Formula; System; Method; Remark; Harmonic wavenumber of the band's lowest mode [cm-1]; Harmonic wavenumber of the band's highest mode [cm-1]
amorphous SiO2 with a surface OH density of 4.1 nm⁻²; "band of the Si-O stretch of OH bonded to Si (the higher in wavenumber of 2 such; 2 modes per cell) at the reacting site after the step O-H* + Hf(NEtMe)4 → O-Hf(NEtMe)3* + HNEtMe, 1.5 nm² surface cell"; r²SCAN+rVV10; "such values missed their lab check in r2SCAN+rVV10; one small patch, and a learned potential made the glass; the product may have lower forms"; 971; 993